With PET-MAD-S 1.6 (machine-learned potential), we obtain for ZnCd5Se3TeS2 (Pm) a polycrystalline transverse sound velocity of 1.799 km s⁻¹ and a Debye temperature from elastic wave velocities of 199.5 K.

Calculations on NbNi10Ta (P-1, triclinic) with PET-OMat-S (machine-learned potential) yield a polycrystalline transverse sound velocity of 2.821 km s⁻¹ and a Debye temperature from elastic wave velocities of 413.0 K.